USn2S5 (C2/c) | r²SCAN+rVV10 | calculated direct band gap: 0.39 eV | calculated band-gap energy (incl. SOC): 0.17 eV
TiRhAs (F-43m) | HSE06 | calculated direct band gap: 2.37 eV | calculated band-gap energy (incl. SOC): 1.59 eV